DFT results

At the rev-vdW-DF2 level, PtRhIrTi (Pmmm) (remark: doubtful: it includes the strain energy of another functional's geometry) shows an alloy formation enthalpy from the P4/mmm parent compounds TiIrPt2 and TiIrRh2 of -43.84 meV/atom.